When diethyl disulfide adsorbed on amorphous SiO2 with 4.1 OH per nm² (1.45 nm² cell) is calculated with transition-state theory on optB88-vdW//r2SCAN+rVV10 (remark: not checked against measurements; one patch of a glass that a learned potential made; the slab has a lower form), the Arrhenius activation energy of molecular desorption (250 °C) is 1.17 eV, the log10 of the rate constant of molecular desorption in s⁻¹ (150 °C) is 3.0, the log10 of the rate constant of molecular desorption in s⁻¹ (250 °C) is 5.7, the log10 of the rate constant of molecular desorption in s⁻¹ (350 °C) is 7.5 and the log10 of the rate constant of molecular desorption in s⁻¹ (450 °C) is 8.7.